DFT results

Formula, Symmetry, System, Theory, Net spin on the atom (in its Voronoi cell) [electrons], Net s spin on the atom (in its PAW sphere) [electrons], Net p spin on the atom (in its PAW sphere) [electrons], Net d spin on the atom (in its PAW sphere) [electrons]
4H-SiC, P63mc, "Sc on Si's site next to Ti on Si's site, 4H polytype, charge 0, spin 1/2, on the quasi-cubic site of Si and the quasi-cubic site of Si, about C1 symmetry, nucleus: Si with 4 C at 1.87 to 1.88 Å, 1.87 Å from the atom with the most spin", HSE06, 0.001, -0.003, -0.006, 0.009